Calculated properties

- chromium(III) oxide chloride, neutral missing oxygen atom in a sheet, 24-atom supercell: DFT (LDA) CBM depth below vacuum 5.15 eV
- ZrSn2S3Se3 [Cm], two-dimensional crystal, 2L: DFT (LDA) (remark: doubtful) CBM depth below vacuum 5.80 eV
- indium(II) sulfide, two-dimensional crystal: HSE06@PBE CBM depth below vacuum 3.43 eV
- (11-20)-oriented ilmenite-type magnesium metagermanate surface, thickness t = 9.8 Å: DFT-PBE CBM depth below vacuum 4.12 eV
- (110)-oriented SrCaTe2 surface [P4/mmm], thickness t = 16.2 Å: LAK CBM depth below vacuum 2.49 eV
- BiTeI, Si substituting for Bi in a sheet, under +0.75% of biaxial strain in its plane, 25% Si: RPBE (remark: doubtful) CBM depth below vacuum 4.73 eV
- Ge2Si [I-4m2], (100) surface, 8.0 Å film, hydrogen-capped: revPBE CBM depth below vacuum 3.22 eV
- cubic SrF2 [Fm-3m], (110) surface, 12.2 Å film: DFT-PBEsol CBM depth below vacuum 0.92 eV
- AlBN2, (11-20) slab, ~7 Å thick, outermost N replaced by P: HSE06@PBE CBM depth below vacuum 3.28 eV
- (11-20)-oriented Mg4S3Te surface [P3m1], thickness t = 10.4 Å: DFT-PBEsol CBM depth below vacuum 3.25 eV
- (0001)-oriented beta-trisilicon tetranitride surface, thickness t = 7.3 Å: HSE06@PBE CBM depth below vacuum 3.40 eV [experimental value: Si3N4 (amorphous): electron affinity = 2 eV]
- InGaTe2, two-dimensional crystal: DFT-HSE06 (remark: doubtful) CBM depth below vacuum 3.46 eV